Computed values

formula, symmetry, system, method, DOS within ~0.4 eV of EF [states/eV per atom]
ordered AlP0.5As0.5, C2/m, "Ge dopant on a P site (GeP), on 1 of 12 sublattice sites", LDA, 0.251
CaNi3Al2, P6/mmm, "neutral Ca vacancy, 36-atom cell", r2SCAN, 0.461